Relaxed structures from a DFT study of Nb on Al's site in Ga3AlAs4 (P-43m)

They can include metastable forms and reference structures, such as a clean host or a free molecule. Learned potentials proposed many of the starting structures, and made any amorphous part.

A periodic cell (Al5As24Ga18Nb, charge +2), relaxed in r2SCAN with forces of up to 0.12 eV/Å left:
48
Lattice="-5.6712 -5.6712 5.6712 -5.6712 5.6712 5.6712 -5.6712 0 -11.3425" pbc="T T T"
As -7.079 1.424 -7.083
Nb -11.346 -5.646 -5.665
Ga -8.456 -2.787 -5.709
Al -5.668 0.001 -5.662
Ga -8.478 2.803 -5.621
As -9.89 -4.207 -4.215
As -7.072 -1.416 -4.244
As -9.918 1.399 -4.249
As -12.775 4.228 -4.233
Ga -2.884 -0.043 -2.877
Ga -11.376 -2.782 -2.794
Ga -8.489 -0.008 -2.831
Ga -11.277 2.806 -2.799
Ga -5.685 2.826 -2.832
As -7.081 -4.243 -1.42
As -9.904 -1.412 -1.409
As -4.269 -1.417 -1.416
As -12.75 1.42 -1.414
As -7.091 1.415 -1.419
As -9.919 4.261 -1.402
Ga -8.508 -2.854 -0.002
Al -11.327 0 0.002
Al -5.689 -0.002 -0.004
Ga -8.507 2.819 -0.003
As -9.934 -4.242 1.417
As -12.746 -1.414 1.412
As -7.111 -1.414 1.407
As -9.921 1.415 1.415
As -4.268 1.421 1.411
As -7.098 4.261 1.4
Ga -5.639 -2.783 2.791
Ga -8.526 -0.01 2.828
Ga -11.332 2.823 2.825
Ga -5.739 2.806 2.795
Ga -14.133 -0.042 2.874
Ga -2.87 0.055 2.869
As -7.123 -4.211 4.216
As -9.944 -1.416 4.242
As -7.096 1.397 4.245
As -4.25 4.236 4.236
As -4.251 -1.41 4.252
Ga -8.537 2.799 5.616
Ga -8.559 -2.787 5.706
Al -11.347 0 5.662
Al -5.671 0.011 5.67
As -7.093 -1.405 7.088
As -9.937 1.422 7.085
Ga -8.474 0.056 8.47

A periodic cell (Al5As24Ga18Nb, atomic moments summing to 1.4 μB), relaxed in r2SCAN with forces of up to 0.14 eV/Å left:
48
Lattice="-5.6712 -5.6712 5.6712 -5.6712 5.6712 5.6712 -5.6712 0 -11.3425" pbc="T T T"
As -7.076 1.406 -7.1
Ga -8.482 -2.808 -5.674
Al -5.661 0.003 -5.682
Ga -8.482 2.81 -5.673
As -7.073 -1.398 -4.254
As -9.922 1.414 -4.255
As -9.87 -4.195 -4.196
Ga -14.156 0.002 -2.855
Ga -2.863 0.003 -2.864
Ga -11.342 -2.806 -2.812
Ga -5.668 -2.828 -2.838
Ga -8.503 0.007 -2.838
Ga -11.333 2.807 -2.809
As -7.079 -4.238 -1.404
As -9.921 -1.392 -1.403
As -4.254 -1.417 -1.422
As -12.763 1.407 -1.4
As -7.086 1.424 -1.422
As -9.917 4.254 -1.418
Ga -8.508 -2.824 -0.002
Al -11.345 0.004 0.018
Al -5.67 0.004 -0.018
Nb -0.006 0.004 0.004
Ga -8.508 2.836 -0.003
As -9.936 -4.238 1.4
As -12.76 -1.418 1.42
As -7.093 -1.394 1.4
As -9.927 1.424 1.419
As -4.252 1.408 1.4
As -7.099 4.253 1.415
Ga -11.347 -2.828 2.834
Ga -5.673 -2.805 2.809
Ga -8.512 0.006 2.834
Ga -5.681 2.81 2.807
Ga -14.151 0.002 2.86
Ga -2.861 -0.002 2.853
As -7.144 -4.194 4.194
As -9.943 -1.396 4.25
As -4.206 4.195 4.201
As -4.265 -1.416 4.263
As -7.092 1.414 4.251
Ga -8.533 -2.807 5.668
Al -11.356 0.002 5.68
Al -5.674 0.005 5.672
Ga -8.534 2.807 5.668
As -7.082 -1.415 7.08
As -9.941 1.406 7.098
As -7.144 4.186 7.145

A periodic cell (Al5As24Ga18Nb, charge -2), relaxed in r2SCAN:
48
Lattice="-5.6712 -5.6712 5.6712 -5.6712 5.6712 5.6712 -5.6712 0 -11.3425" pbc="T T T"
As -7.066 1.413 -7.114
Ga -8.494 -2.818 -5.674
Al -5.653 0.01 -5.705
Ga -8.488 2.829 -5.716
As -12.733 -1.411 -4.279
As -7.062 -1.386 -4.271
As -9.922 1.43 -4.268
As -9.888 -4.229 -4.24
Ga -14.144 -0.014 -2.861
Ga -8.503 0.017 -2.857
Ga -2.835 0.025 -2.866
Ga -11.308 -2.813 -2.842
Ga -5.668 -2.821 -2.839
Ga -11.359 2.828 -2.833
As -7.07 -4.244 -1.402
As -15.561 -1.412 -1.449
As -9.918 -1.373 -1.4
As -4.245 -1.412 -1.439
As -12.748 1.405 -1.408
As -7.077 1.425 -1.431
As -9.905 4.257 -1.427
Ga -8.5 -2.818 -0.012
Al -11.344 0.01 0.022
Al -5.652 0.008 -0.03
Ga -8.497 2.848 -0.009
As -9.929 -4.245 1.382
As -12.747 -1.421 1.424
As -7.078 -1.385 1.388
As -1.445 -1.427 1.443
As -9.918 1.43 1.418
As -4.247 1.411 1.39
As -7.089 4.255 1.407
Ga -11.327 -2.824 2.826
Ga -5.676 -2.816 2.824
Ga -14.153 0.02 2.84
Ga -8.491 0.017 2.836
Ga -2.851 -0.001 2.84
Ga -5.635 2.831 2.823
As -7.102 -4.23 4.22
As -9.936 -1.379 4.249
As -4.261 -1.402 4.26
As -7.077 1.428 4.254
Ga -8.501 -2.816 5.641
Nb -5.667 -5.661 5.668
Al -11.345 0.011 5.686
Al -5.664 0.006 5.665
Ga -8.513 2.828 5.692
As -9.926 1.41 7.094

A periodic cell (Al5As24Ga18Nb, charge -2, atomic moments summing to 1.4 μB), relaxed in r2SCAN:
48
Lattice="-5.6712 -5.6712 5.6712 -5.6712 5.6712 5.6712 -5.6712 0 -11.3425" pbc="T T T"
As -9.944 -1.407 -7.068
As -7.055 1.401 -7.119
Ga -8.499 -2.805 -5.651
Al -5.649 0.017 -5.687
Ga -8.486 2.817 -5.719
Nb -11.386 5.57 -5.62
As -9.891 -4.254 -4.266
As -7.066 -1.361 -4.254
As -9.925 1.424 -4.263
Ga -11.302 -2.83 -2.859
Ga -14.142 -0.014 -2.861
Ga -5.678 -2.813 -2.843
Ga -8.51 0.026 -2.837
Ga -2.838 0.015 -2.835
Ga -11.362 2.805 -2.807
As -15.538 -1.413 -1.467
As -7.085 -4.233 -1.409
As -9.929 -1.381 -1.403
As -4.258 -1.426 -1.417
As -12.775 1.402 -1.387
As -7.08 1.434 -1.421
As -9.919 4.254 -1.426
Ga -8.506 -2.803 -0.009
Al -11.355 0.002 0.018
Al -5.667 0.007 -0.019
Ga -8.508 2.845 -0.001
As -9.919 -4.231 1.404
As -12.758 -1.434 1.415
As -7.091 -1.379 1.393
As -9.938 1.433 1.416
As -4.248 1.414 1.384
As -7.097 4.25 1.423
As -1.54 -1.498 1.523
Ga -11.335 -2.818 2.835
Ga -5.693 -2.818 2.837
Ga -14.166 0.011 2.829
Ga -8.508 0.024 2.828
Ga -5.638 2.83 2.826
Ga -2.874 0.01 2.856
As -7.086 -4.252 4.24
As -9.942 -1.372 4.251
As -7.086 1.42 4.252
Ga -8.501 -2.816 5.633
Al -11.363 0.008 5.687
Al -5.673 -0.004 5.671
Ga -8.549 2.788 5.69
As -7.064 -1.419 7.061
As -9.956 1.387 7.118

A periodic cell (Al5As24Ga18Nb, charge -4), relaxed in r2SCAN with forces of up to 0.23 eV/Å left:
48
Lattice="-5.6712 -5.6712 5.6712 -5.6712 5.6712 5.6712 -5.6712 0 -11.3425" pbc="T T T"
As -7.047 1.388 -7.135
Ga -8.474 2.825 -5.759
Ga -8.542 -2.832 -5.653
Al -5.647 0.003 -5.696
Nb -11.471 5.443 -5.513
As -9.944 -4.35 -4.345
As -7.079 -1.367 -4.278
As -9.93 1.436 -4.291
Ga -11.269 -2.872 -2.909
Ga -5.68 -2.802 -2.861
Ga -14.159 -0.04 -2.851
Ga -8.52 0.029 -2.866
Ga -2.819 0.041 -2.829
Ga -11.355 2.805 -2.811
As -7.078 -4.24 -1.418
As -15.587 -1.377 -1.403
As -9.944 -1.371 -1.425
As -4.276 -1.418 -1.428
As -12.77 1.396 -1.389
As -7.075 1.419 -1.444
As -9.912 4.257 -1.439
Ga -8.501 -2.776 -0.046
Al -11.358 -0.006 0.013
Al -5.682 -0.007 -0.026
Ga -8.505 2.842 -0.023
As -9.904 -4.235 1.364
As -12.751 -1.44 1.415
As -7.091 -1.39 1.386
As -9.94 1.421 1.403
As -4.271 1.418 1.365
As -7.117 4.251 1.408
As -1.664 -1.586 1.59
Ga -11.32 -2.824 2.811
Ga -14.163 0.034 2.795
Ga -8.501 0.026 2.813
Ga -5.617 2.865 2.822
Ga -5.739 -2.871 2.871
Ga -2.915 0.04 2.861
As -9.934 -1.376 4.235
As -7.084 1.43 4.245
As -7.005 -4.388 4.328
As -4.309 -1.41 4.279
Ga -8.464 -2.864 5.582
Ga -8.596 2.767 5.65
Al -11.368 -0.011 5.673
Al -5.704 -0.016 5.682
As -7.083 -1.452 7.062
As -9.972 1.365 7.113

A periodic cell (Al5As24Ga18Nb, charge -3, atomic moments summing to 0.9 μB), relaxed in r2SCAN with forces of up to 0.14 eV/Å left:
48
Lattice="-5.6712 -5.6712 5.6712 -5.6712 5.6712 5.6712 -5.6712 0 -11.3425" pbc="T T T"
As -7.033 1.42 -7.13
Ga -8.479 2.854 -5.762
Ga -8.495 -2.808 -5.67
Al -11.339 -0.006 -5.672
Al -5.634 0.03 -5.692
Nb -11.462 5.507 -5.534
As -9.883 -4.292 -4.316
As -7.054 -1.354 -4.276
As -9.903 1.44 -4.292
Ga -11.245 -2.845 -2.889
Ga -5.664 -2.792 -2.853
Ga -14.118 -0.037 -2.88
Ga -8.492 0.041 -2.86
Ga -2.824 0.025 -2.847
Ga -11.331 2.793 -2.815
As -7.079 -4.219 -1.422
As -4.251 -1.408 -1.414
As -15.571 -1.324 -1.424
As -9.919 -1.35 -1.413
As -12.758 1.405 -1.398
As -7.068 1.444 -1.432
As -9.915 4.262 -1.433
Ga -8.491 -2.766 -0.028
Al -11.345 0.012 0.018
Al -5.661 0.018 -0.023
Ga -8.503 2.855 -0.007
As -9.902 -4.209 1.393
As -12.749 -1.422 1.411
As -7.072 -1.372 1.389
As -9.927 1.432 1.414
As -4.246 1.439 1.373
As -7.092 4.266 1.41
As -1.616 -1.569 1.589
Ga -11.321 -2.792 2.829
Ga -5.681 -2.829 2.841
Ga -14.153 0.018 2.82
Ga -8.482 0.042 2.818
Ga -5.6 2.88 2.833
Ga -2.871 0.059 2.85
As -7.038 -4.294 4.246
As -9.924 -1.348 4.239
As -7.057 1.437 4.244
As -4.264 -1.397 4.264
Ga -8.472 -2.831 5.59
Al -11.361 0.019 5.67
Ga -8.554 2.77 5.662
As -7.04 -1.453 7.041
As -9.949 1.382 7.112

A periodic cell (Al5As24Ga18Nb, charge -3, atomic moments summing to 1.9 μB), relaxed in r2SCAN:
48
Lattice="-5.6712 -5.6712 5.6712 -5.6712 5.6712 5.6712 -5.6712 0 -11.3425" pbc="T T T"
As -9.942 -1.426 -7.061
As -7.063 1.386 -7.138
Al -11.331 -0.002 -5.674
Al -5.655 0.022 -5.715
Ga -8.467 2.839 -5.734
Ga -8.492 -2.834 -5.643
As -12.708 -1.433 -4.288
As -7.059 -1.36 -4.266
As -9.917 1.452 -4.275
As -9.855 -4.296 -4.242
Ga -11.278 -2.856 -2.864
Ga -14.121 -0.041 -2.859
Ga -8.509 0.038 -2.86
Ga -2.861 0.018 -2.892
Ga -5.671 -2.81 -2.845
Ga -11.369 2.822 -2.815
As -7.048 -4.207 -1.37
As -15.539 -1.388 -1.446
As -9.916 -1.378 -1.414
As -4.242 -1.416 -1.432
As -12.758 1.382 -1.387
As -7.07 1.435 -1.433
As -9.911 4.252 -1.432
Ga -8.486 -2.782 -0.007
Al -11.346 -0.007 0.019
Al -5.651 0.016 -0.031
Nb -0.063 -0.002 -0.007
Ga -8.497 2.842 -0.013
As -9.941 -4.21 1.355
As -12.75 -1.431 1.422
As -7.081 -1.35 1.394
As -9.933 1.443 1.41
As -4.236 1.403 1.384
As -7.081 4.249 1.41
As -1.493 -1.461 1.491
Ga -11.321 -2.821 2.827
Ga -5.683 -2.813 2.814
Ga -2.869 -0.032 2.847
Ga -8.487 0.059 2.832
Ga -5.616 2.848 2.828
Ga -14.126 0.02 2.863
As -7.154 -4.218 4.157
As -9.93 -1.356 4.241
As -7.071 1.443 4.262
Ga -8.505 -2.809 5.632
Al -11.334 0.022 5.698
Ga -8.531 2.824 5.698
As -9.921 1.388 7.122

A periodic cell (Al5As24Ga18Nb, charge -1, atomic moments summing to 0.8 μB), relaxed in r2SCAN with forces of up to 0.14 eV/Å left:
48
Lattice="-5.6712 -5.6712 5.6712 -5.6712 5.6712 5.6712 -5.6712 0 -11.3425" pbc="T T T"
As -7.055 1.403 -7.111
Ga -8.492 -2.805 -5.669
Al -5.652 0.002 -5.692
Ga -8.492 2.798 -5.703
As -7.066 -1.388 -4.261
As -9.922 1.406 -4.257
As -9.877 -4.22 -4.221
Ga -2.849 0.001 -2.857
Ga -11.325 -2.807 -2.837
Ga -5.67 -2.824 -2.841
Ga -8.502 0.009 -2.84
Ga -11.357 2.802 -2.823
As -7.081 -4.24 -1.409
As -9.923 -1.388 -1.402
As -4.244 -1.432 -1.423
As -12.765 1.402 -1.395
As -7.081 1.427 -1.424
As -9.917 4.245 -1.43
Ga -8.507 -2.823 -0.007
Al -11.351 0 0.018
Al -5.66 -0.001 -0.028
Nb -0.005 0.003 -0.001
Ga -8.505 2.84 -0.007
As -9.93 -4.241 1.4
As -12.763 -1.435 1.41
As -7.088 -1.39 1.389
As -9.93 1.429 1.413
As -4.245 1.404 1.379
As -7.092 4.245 1.417
Ga -11.341 -2.825 2.83
Ga -5.682 -2.806 2.82
Ga -14.155 0 2.842
Ga -8.508 0.01 2.826
Ga -2.843 0.006 2.835
Ga -5.653 2.804 2.811
As -7.127 -4.218 4.205
As -9.945 -1.384 4.246
As -7.087 1.407 4.245
As -4.253 -1.398 4.251
Ga -8.518 -2.805 5.647
Al -11.357 0.004 5.684
Al -5.668 0.003 5.664
Ga -8.52 2.796 5.69
As -7.081 -1.402 7.073
As -9.949 1.4 7.102
As -7.129 4.209 7.127
Ga -8.489 -0.002 8.49
As -9.886 -1.455 9.88

A periodic cell (Al5As24Ga18Nb, charge -1, atomic moments summing to 1.9 μB), relaxed in r2SCAN with forces of up to 0.14 eV/Å left:
48
Lattice="-5.6712 -5.6712 5.6712 -5.6712 5.6712 5.6712 -5.6712 0 -11.3425" pbc="T T T"
As -7.067 1.405 -7.112
Ga -8.489 -2.812 -5.656
Al -5.649 0.015 -5.683
Ga -8.478 2.821 -5.7
Nb -11.383 5.54 -5.622
As -9.892 -4.233 -4.261
As -7.066 -1.374 -4.257
As -9.925 1.437 -4.259
Ga -14.127 -0.014 -2.882
Ga -11.311 -2.835 -2.849
Ga -5.673 -2.814 -2.84
Ga -8.505 0.022 -2.843
Ga -2.839 0.023 -2.84
Ga -11.359 2.811 -2.799
As -15.504 -1.438 -1.496
As -7.082 -4.237 -1.411
As -9.923 -1.386 -1.412
As -4.256 -1.412 -1.421
As -12.772 1.399 -1.395
As -7.083 1.434 -1.426
As -9.917 4.26 -1.427
Ga -8.502 -2.806 -0.01
Al -11.348 0.002 0.015
Al -5.671 0.011 -0.018
Ga -8.51 2.845 -0.004
As -9.918 -4.231 1.403
As -12.759 -1.42 1.419
As -7.091 -1.382 1.398
As -9.932 1.429 1.417
As -4.252 1.417 1.395
As -7.101 4.256 1.42
As -1.57 -1.51 1.55
Ga -11.337 -2.817 2.831
Ga -5.693 -2.823 2.832
Ga -14.168 0.022 2.832
Ga -8.506 0.023 2.832
Ga -5.651 2.838 2.817
Ga -2.898 0.007 2.879
As -7.092 -4.238 4.238
As -9.934 -1.385 4.25
As -4.284 -1.426 4.286
As -7.088 1.438 4.254
Ga -8.507 -2.824 5.643
Al -11.36 0.003 5.681
Al -5.672 0.007 5.67
Ga -8.557 2.803 5.684
As -7.052 -1.432 7.051
As -9.952 1.393 7.113

A periodic cell (Al5As24Ga18Nb, charge +1, atomic moments summing to 0.7 μB), relaxed in r2SCAN with forces of up to 0.15 eV/Å left:
48
Lattice="-5.6712 -5.6712 5.6712 -5.6712 5.6712 5.6712 -5.6712 0 -11.3425" pbc="T T T"
As -7.066 1.41 -7.097
Ga -8.461 -2.785 -5.698
Al -5.652 0.005 -5.675
Ga -8.475 2.794 -5.648
As -7.064 -1.399 -4.256
As -9.913 1.397 -4.251
As -9.88 -4.179 -4.223
Ga -2.864 -0.029 -2.868
Ga -11.353 -2.792 -2.804
Ga -8.487 -0.002 -2.833
Ga -11.305 2.796 -2.809
As -7.085 -4.239 -1.426
As -9.911 -1.398 -1.409
As -4.26 -1.422 -1.421
As -12.762 1.41 -1.41
As -7.081 1.424 -1.424
As -9.918 4.255 -1.419
Ga -8.504 -2.835 -0.009
Al -11.336 0.004 0.004
Al -5.674 0.004 -0.017
Ga -8.503 2.833 -0.009
As -9.922 -4.238 1.411
As -12.749 -1.42 1.408
As -7.097 -1.401 1.394
As -9.924 1.425 1.407
As -4.252 1.412 1.398
As -7.09 4.253 1.406
Ga -11.345 -2.833 2.834
Ga -5.658 -2.791 2.793
Ga -8.52 -0.002 2.816
Ga -2.846 0.025 2.843
Ga -11.335 2.836 2.82
Ga -5.704 2.799 2.801
Ga -14.146 -0.026 2.852
As -7.129 -4.183 4.209
As -9.942 -1.397 4.241
As -4.248 -1.409 4.242
As -7.095 1.396 4.238
As -4.236 4.184 4.232
Ga -8.534 2.791 5.635
Nb -5.676 -5.653 5.674
Ga -8.548 -2.79 5.682
Al -11.356 0.003 5.663
Al -5.669 0.007 5.665
As -7.09 -1.409 7.087
As -9.945 1.41 7.088
As -7.11 4.174 7.107
Ga -8.493 0.024 8.484

A periodic cell (Al11As48Ga36Nb, charge +2), relaxed in r2SCAN:
96
Lattice="5.6712 11.3425 5.6712 5.6712 5.6712 -11.3425 -5.6712 11.3425 -5.6712" pbc="T T T"
As 1.432 18.453 -15.579
Ga 2.848 11.343 -14.163
Ga 0.047 14.143 -14.136
Ga 2.877 16.974 -14.135
As 4.255 12.769 -12.756
As 4.258 18.448 -12.753
As 4.25 24.085 -12.761
As 1.417 15.603 -12.739
Nb 5.669 5.676 -11.342
Ga 2.796 8.551 -11.29
Al 0.008 11.352 -11.335
Al 5.671 11.362 -11.341
Ga -2.821 14.196 -11.344
Ga 2.848 14.18 -11.329
Al 0 17.022 -11.328
Al 5.671 17.011 -11.341
Ga 2.83 19.848 -11.331
Al 5.669 22.673 -11.342
As 4.254 9.951 -9.921
As 1.417 12.768 -9.923
As 7.085 12.768 -9.926
As -1.416 15.606 -9.922
As 4.252 15.611 -9.922
As 1.415 18.434 -9.922
As 7.085 18.447 -9.926
As 4.255 21.27 -9.927
As 7.088 24.084 -9.923
Ga 2.797 5.717 -8.464
Ga -0.004 8.525 -8.49
Ga 5.623 8.55 -8.465
Ga 8.491 11.339 -8.521
Ga -2.796 11.389 -8.543
Ga 2.828 11.362 -8.494
Ga 0.012 14.198 -8.51
Ga 5.654 14.174 -8.516
Ga 2.831 17.02 -8.504
Ga 8.462 16.965 -8.549
Ga 5.658 19.848 -8.502
Ga 2.835 22.677 -8.51
As 4.25 7.095 -7.069
As 1.418 9.935 -7.085
As 7.094 9.93 -7.082
As -1.4 12.766 -7.09
As 4.252 12.769 -7.083
As 1.417 15.607 -7.082
As 7.064 15.6 -7.086
As 4.247 18.434 -7.084
As 9.904 18.452 -7.107
As 1.412 21.272 -7.091
As 7.083 21.269 -7.094
As 4.248 24.097 -7.089
Al 0.005 5.681 -5.661
Ga 2.831 8.527 -5.657
Al 5.663 11.347 -5.676
Al 0.012 11.351 -5.669
Ga 8.464 14.142 -5.718
Ga -2.795 14.221 -5.716
Ga 2.829 14.182 -5.67
Al -0.006 17.019 -5.678
Al 5.654 17.02 -5.669
Ga 2.826 19.854 -5.68
Ga -2.795 8.472 -5.621
As 1.417 7.097 -4.253
As -1.398 9.932 -4.252
As 4.258 9.936 -4.251
As 1.418 12.763 -4.254
As 4.249 15.602 -4.258
As 1.42 18.43 -4.255
As 4.255 21.264 -4.26
As 7.084 12.758 -4.248
As -1.412 15.601 -4.246
As 9.905 15.582 -4.236
As 7.068 18.435 -4.248
Ga 0.05 2.881 -2.873
Ga -0.05 19.814 -2.876
Ga 2.846 5.691 -2.841
Ga 0.012 8.508 -2.822
Ga 5.67 8.511 -2.841
Ga 2.837 11.349 -2.838
Ga 0.01 14.177 -2.838
Ga 5.66 14.182 -2.844
Ga 2.829 17.006 -2.835
As 1.419 4.28 -1.415
As 4.257 7.098 -1.417
As 1.418 9.94 -1.417
As 4.255 12.763 -1.421
As 1.414 15.598 -1.413
As 7.079 15.592 -1.414
As 4.25 18.426 -1.421
As 1.434 21.253 -1.434
Ga 2.823 8.504 -0.016
Al 5.671 11.348 -0.016
Ga 2.839 14.176 -0.01
As 4.253 9.929 1.394
As 7.091 12.764 1.399
As 4.246 15.599 1.414

A periodic cell (Al11As48Ga36Nb, atomic moments summing to 1.4 μB), relaxed in r2SCAN:
96
Lattice="5.6712 11.3425 5.6712 5.6712 5.6712 -11.3425 -5.6712 11.3425 -5.6712" pbc="T T T"
As 1.461 18.474 -15.55
Ga 0 14.156 -14.154
As 4.254 12.756 -12.758
As 1.416 15.595 -12.754
As 4.252 24.098 -12.759
As 4.267 18.433 -12.745
Ga 2.815 8.524 -11.338
Al 0.005 11.342 -11.337
Ga 2.837 14.176 -11.341
Al 0 17.012 -11.342
Ga 2.837 19.85 -11.337
As 4.254 9.927 -9.924
As 1.42 12.758 -9.924
As 7.087 12.755 -9.925
As -1.417 15.595 -9.929
As 4.255 15.592 -9.924
As 1.416 18.428 -9.925
As 7.077 18.431 -9.934
As 4.257 21.269 -9.924
As 7.087 24.098 -9.923
Ga 2.815 5.666 -8.482
Ga 5.671 8.527 -8.484
Ga -2.813 11.338 -8.525
Ga 2.835 11.339 -8.504
Ga -0.003 14.174 -8.511
Ga 5.671 14.174 -8.504
Ga 2.838 17.011 -8.507
Ga 5.671 19.848 -8.505
Ga 2.835 22.677 -8.501
As 4.253 7.087 -7.085
As 1.413 9.924 -7.087
As 7.088 9.939 -7.069
As -1.415 12.758 -7.087
As 4.251 12.757 -7.087
As 1.417 15.59 -7.096
As 7.084 15.592 -7.086
As 4.256 18.427 -7.088
As 9.88 18.473 -7.131
As 1.412 21.265 -7.086
As 7.078 21.279 -7.091
As 4.251 24.085 -7.073
Al 0.003 5.672 -5.665
Ga -2.815 8.484 -5.669
Ga 2.83 8.502 -5.672
Nb -5.671 11.34 -5.671
Al -0.001 11.341 -5.67
Al 5.656 11.338 -5.663
Ga -2.814 14.197 -5.669
Ga 2.833 14.176 -5.672
Ga 8.481 14.151 -5.668
Al 0.007 17.01 -5.685
Al 5.673 17.012 -5.671
Ga 2.836 19.847 -5.675
Ga 2.834 25.515 -5.669
As -1.413 9.924 -4.253
As 4.245 9.919 -4.253
As 1.415 12.757 -4.253
As -1.4 15.61 -4.252
As 4.255 15.594 -4.257
As 1.425 18.412 -4.27
As 7.087 18.426 -4.252
As 4.269 21.259 -4.266
As 1.417 7.087 -4.249
As 7.071 12.74 -4.244
As 9.878 15.547 -4.208
Ga 0.002 2.853 -2.854
Ga 0.001 19.822 -2.86
Ga -2.837 5.671 -2.835
Ga 2.837 5.668 -2.835
Ga 0 8.505 -2.832
Ga 5.669 8.504 -2.837
Ga -2.816 11.338 -2.814
Ga 2.833 11.339 -2.832
Ga 0.004 14.178 -2.833
Ga 5.666 14.176 -2.834
Ga 2.839 17.007 -2.835
Ga 5.673 19.845 -2.836
As 1.462 21.217 -1.463
As 1.418 4.255 -1.416
As 4.254 7.086 -1.418
As 1.417 9.921 -1.414
As 4.252 12.756 -1.414
As 1.417 15.598 -1.412
As 7.074 15.588 -1.4
As 4.267 18.416 -1.419
Al -0.001 5.668 0.001
Ga 2.837 8.502 0.002
Al 0.001 11.334 0.002
Al 5.671 11.341 0.003
Ga 2.836 14.176 0.002
Al 0 17.014 0.001
As 4.255 9.921 1.414
As 7.089 12.756 1.418
As 4.25 15.608 1.408
Ga 2.835 5.669 2.836
Ga 2.817 11.335 2.818

A periodic cell (Al11As48Ga36Nb, charge -1, atomic moments summing to 1.9 μB), relaxed in r2SCAN:
96
Lattice="5.6712 11.3425 5.6712 5.6712 5.6712 -11.3425 -5.6712 11.3425 -5.6712" pbc="T T T"
As 1.44 18.427 -15.568
Ga 2.844 17.015 -14.166
Ga 2.842 22.68 -14.169
As 4.253 12.748 -12.758
As 1.418 15.585 -12.757
As 4.257 24.094 -12.752
As 4.267 18.43 -12.744
Al -0.014 11.338 -11.325
Al 5.668 11.328 -11.343
Ga 2.832 14.168 -11.339
Al 0 17 -11.345
Al 5.662 17.003 -11.349
Ga 2.844 19.846 -11.33
Al 5.676 22.682 -11.335
As 4.257 9.912 -9.924
As 1.418 12.747 -9.918
As 7.087 12.744 -9.923
As -1.421 15.586 -9.927
As 4.258 15.583 -9.923
As 1.418 18.418 -9.924
As 7.063 18.421 -9.947
As 4.255 21.27 -9.917
As 7.086 24.102 -9.922
Ga 5.691 8.502 -8.494
Ga 2.84 11.326 -8.504
Ga -0.006 14.166 -8.505
Ga 5.679 14.168 -8.497
Ga 2.84 17.002 -8.506
Ga 8.478 17.006 -8.531
Ga -0.003 19.837 -8.506
Ga 5.671 19.844 -8.506
Ga 2.831 22.67 -8.488
Ga 8.497 22.683 -8.511
Ga 5.659 25.491 -8.48
As 9.809 18.547 -7.195
As 4.254 7.074 -7.09
As 1.414 9.915 -7.086
As 7.094 9.929 -7.069
As -1.42 12.748 -7.086
As 4.255 12.747 -7.085
As 1.416 15.585 -7.091
As 7.097 15.582 -7.079
As 4.258 18.42 -7.086
As 1.409 21.253 -7.08
As 7.054 21.295 -7.092
As 4.242 24.073 -7.056
Ga 2.836 8.493 -5.676
Al -0.006 11.331 -5.669
Al 5.665 11.33 -5.662
Ga 2.835 14.168 -5.671
Al 0.006 17.002 -5.674
Al 5.68 17.003 -5.671
Ga 2.839 19.838 -5.668
Ga 8.464 19.883 -5.671
Ga 2.825 25.497 -5.658
Ga -2.828 14.169 -5.648
Ga 8.509 14.158 -5.64
As 1.421 7.077 -4.252
As -1.418 9.916 -4.251
As 4.248 9.913 -4.252
As 1.415 12.749 -4.251
As 4.261 15.583 -4.258
As 1.425 18.407 -4.264
As 7.097 18.416 -4.254
As 4.268 21.247 -4.254
As 7.075 12.733 -4.243
As -1.402 15.599 -4.248
As 9.928 15.555 -4.218
Ga 2.833 5.655 -2.828
Ga -0.002 8.497 -2.838
Ga 2.831 11.33 -2.829
Ga 0.008 14.175 -2.824
Ga 5.671 14.167 -2.829
Ga 2.85 17.001 -2.838
Ga 8.503 16.977 -2.826
Ga 0.022 19.829 -2.833
Ga 5.68 19.827 -2.838
Ga 2.84 22.65 -2.834
As 1.416 4.239 -1.411
As 4.254 7.075 -1.414
As 1.415 9.911 -1.411
As 4.251 12.748 -1.412
As 1.423 15.597 -1.414
As 7.08 15.577 -1.397
As 4.279 18.403 -1.426
As 1.449 21.221 -1.416
Ga 2.841 8.495 0.01
Al 5.667 11.332 0.008
Ga 2.834 14.172 0.004
Al 5.68 17.011 -0.009
Ga 2.854 19.821 -0.007
As 4.257 9.914 1.425
As 7.083 12.743 1.43
As 4.249 15.621 1.391
Ga 5.667 14.206 2.802
Nb 5.597 11.405 5.596
